In the lab, AgReO4 (I41/a) shows a density of 6.933 g/cm³. At the DFT-HSE06 level, AgReO4 (space group I41/a) shows a calculated lowest direct bandgap of 4.26 eV, a calculated electronic band gap Eg with SOC included of 4.14 eV, a mass density of 6.64 g/cc and an E_compound − E_competing phases of -146 meV atom⁻¹.
According to DFT-r2SCAN, K2ZrTe3 (space group P21/m, monoclinic) has a ΔEf of -1.23 eV per atom.
At the DFT-r2SCAN level, the TiGeSi(1 3 -1) surface (space group C2/c, monoclinic) shows a work function φ of 4.22 eV.
According to DFT-r2SCAN, IrBe15Sn16As32 (space group P1, triclinic) has a maximum local moment m_max of 0.26 μB, a μ0M of 0.00 T and a magnitude of the spin polarization at the Fermi level of 0.00 %.
According to DFT-r2SCAN, the Hf2Ir(1 1 2) surface (space group Pnma, orthorhombic) has a work function φ of 4.01 eV.
At the r2SCAN+D4 level, LiPH2S2 (space group C2/m, monoclinic) shows a mean atomic volume of 16.5 Å3/atom.
At the r2SCAN+rVV10 level, MgZn3S4 (space group P-43m) shows a mass density of 3.60 g/cc, an E_compound − E_competing phases of 26 meV atom⁻¹ and a cohesive energy Ec of 3.51 eV per atom.
At the r2SCAN+U level, Ni16Sn15MoO48 (space group P1) shows a ΔEf of -1.62 eV per atom.
At the DFT-r2SCAN level, the YMgCu10(0 1 0) surface (space group Pmmm, orthorhombic) shows a surface energy per unit area of 1.52 J/m2.
At the r2SCAN+rVV10 level, ordered BeTe0.5Se0.5 (space group I-42d, tetragonal) shows a B0 of 70 GPa.
According to RPBE, the (001) surface of FeGaAl (space group P4/nmm) (slab: large) has a RPBE adsorption energy of H of -0.271 eV.
According to r2SCANh, SrSc2O4 (strontium scandate) (space group Cmcm, orthorhombic) has a mean atomic volume of 12.5 Å3/atom.
According to r2SCAN+rVV10, the (110) surface of BaMnF5 (space group P212121) (remark: about 1.3 eV less on a face of like energy) has an electron affinity χ from a semilocal functional of 4.84 eV and an ionisation potential from a semi-local functional of 6.21 eV.
According to DFT-r2SCAN, the Pd3Se2(10-11) surface (space group R32, rhombohedral) (remark: on (10−11), next to Pd) has a DFT-r2SCAN reaction barrier for H2O dissociation from the adsorbed molecular precursor of 1.78 eV, an Ea(H2O(g) dissociative adsorption, r2SCAN) of 1.39 eV, a H2O dissociated-state energy with the fragments next to each other (r2SCAN meta-GGA) of 1.33 eV and a H2O dissociation TS energy (r2SCAN) of 1.386 eV.
According to r2SCAN+rVV10, Ta3O6N (space group Cm) has a B0 of 213 GPa.
At the DFT-r2SCAN level, Pr7P5Te (space group Cmcm, orthorhombic) shows a mean atomic volume of 28.5 Å3/atom.
According to DFT-r2SCAN, the YCuAs2(1 0 1) surface (space group P4/nmm, tetragonal) has a surface energy per unit area of 1.05 J/m2.
According to DFT-r2SCAN, the neutral Pb vacancy (VPb) in K2Pb2O3 (space group I213, cubic) has a vacancy-induced change in total magnetic moment of 0.00 μB.
At the DFT-r2SCAN level, MgTi3N (space group Pm-3m, cubic) (NSP calculation) shows a ΔEf of -0.78 eV per atom.
At the DFT-r2SCAN level, the neutral La vacancy (VLa) in hexagonal lanthanum(III) oxide (space group P-3m1, trigonal) (lanthanum chemical potential at its upper limit) shows a defect formation enthalpy ΔHf of 12.33 eV.
According to DFT-r2SCAN, Mn3Ge5 (space group P-4n2, tetragonal) has a calculated electronic band gap of 0.00 eV.
According to DFT-HSE06, Na5YO4 (space group Immm, orthorhombic) has a calculated electronic band gap of 3.54 eV.
At the DFT-PBEsol level, Hf6C5N (space group C2/m, monoclinic) shows a mean atomic volume of 12.1 Å3/atom.
According to DFT-r2SCAN, Ca3Ga3Si2 (space group Cmcm, orthorhombic) has a shear modulus μ of 27 GPa and a Young's modulus of elasticity of 68 GPa.